{"compound": "aqueous cleavage of the Ge-Ge bond of Ge(OH)2-Ge on an edge of a ten-atom cage cut from germanium and capped with H, as on a (100) face (a cluster model of germanium) by F⁻", "system": "with 3 extra explicit water molecules and 1 M etchant, via an associative route", "method": "PBE0-D3(BJ)/SMD//B3LYP-D4", "remark": "this method missed its lab check; the change with temperature is unreliable; ωB97M-V's barriers for Ge and SiGe are far above those from measured etch rates", "log10 of the Eyring rate per bond in s⁻¹ (80 °C, 1 mol/L of etchant)": -6.4}
{"compound": "Si-Si back-bond oxidation of edge SiF2-Si on an H-saturated Si10 cluster mimicking a (100) silicon face, by peroxyacetic acid and HF in water", "system": "stepwise oxidation mechanism, with 3 additional explicit waters, etchant as a preformed complex at 1 M", "method": "r2SCAN-D4/SMD//B3LYP-D4", "remark": "this method missed its lab check; the change with temperature is unreliable", "log10 of the Eyring rate per bond in s⁻¹ (80 °C, 1 mol/L of preassociated etchant)": 5.8}
{"compound": "acid hydrolysis of the Si–Si bond in the silicon cluster model SiH2F-SiH3 by H3O⁺ in aqueous solution", "system": "with 3 extra explicit water molecules and 1 M etchant, via an associative route", "method": "LC-ωPBE-D3(BJ)/SMD//B3LYP-D4", "remark": "this method missed its lab check; the change with temperature is unreliable; probably too high, as the hydronium must stay beside the bond", "log10 of the Eyring rate per bond in s⁻¹ (80 °C, 1 mol/L of etchant)": -13.0, "log10 of the Eyring rate per bond in s⁻¹ (160 °C, 1 mol/L of etchant)": -10.1}
{"compound": "silicon oxidation by aqueous H2O2 in the cluster approximation (Si-Si bond of Si(SiH3)F2-SiH3)", "system": "c(etchant) = 1 mol dm⁻³, one-step oxidation, no extra explicit water molecules", "method": "LC-ωPBE-D3(BJ)/SMD//B3LYP-D4", "remark": "this method missed its lab check; the change with temperature is unreliable; a closed shell was kept, though an open one is lower", "log10 of the Eyring rate per bond in s⁻¹ (80 °C, 1 mol/L of etchant)": -12.8}
{"compound": "Ge–Si bond oxidation by peracetic acid in water (GeH(SiH3)2–SiH3 cluster model of SiGe)", "system": "one-step oxidation pathway at c_etchant = 1 M, model with 3 additional explicit H₂O", "method": "LC-ωPBE-D3(BJ)/SMD//B3LYP-D4", "remark": "this method missed its lab check; ωB97M-V's barriers for Ge and SiGe are far above those from measured etch rates", "log10 of the Eyring rate per bond in s⁻¹ (25 °C, 1 mol/L of etchant)": -8.8}
{"compound": "the aqueous cleavage of the Si-Si bond of SiH2(SiH3)-SiH3 (a cluster model of silicon) by water", "system": "4 further explicit waters, in pure water, direct path with no adduct", "method": "r2SCAN-D4/SMD//B3LYP-D4", "remark": "this method missed its lab check; the change with temperature is unreliable", "log10 of the Eyring rate per bond in s⁻¹ (80 °C, in pure water)": -6.2, "log10 of the Eyring rate per bond in s⁻¹ (160 °C, in pure water)": -4.2}
{"compound": "aqueous cleavage of the Si-N bond of Si(OPO(OH)2)(OH)2-NHSiH3 (a cluster model of nitride in phosphoric acid) by HO2⁻ (keeping its O-O bond)", "system": "with 3 extra explicit water molecules and 1 M etchant, via an associative route", "method": "PBE0-D3(BJ)/SMD//B3LYP-D4", "remark": "this method missed its lab check; the change with temperature is unreliable; ωB97M-V's Si-N barriers are far below those from measured etch rates", "log10 of the Eyring rate per bond in s⁻¹ (80 °C, 1 mol/L of etchant)": 4.0}
{"compound": "splitting of the silicon–nitrogen bond of SiF2-NH in the SiF2NH(SiH2NH)3 ring, a molecular model of silicon nitride, on reaction with HF in water", "system": "with 3 extra explicit water molecules and 1 M etchant, via an associative route", "method": "r2SCAN-D4/SMD//B3LYP-D4", "remark": "this method missed its lab check; the change with temperature is unreliable; ωB97M-V's Si-N barriers are far below those from measured etch rates", "log10 of the Eyring rate per bond in s⁻¹ (80 °C, 1 mol/L of etchant)": 6.8}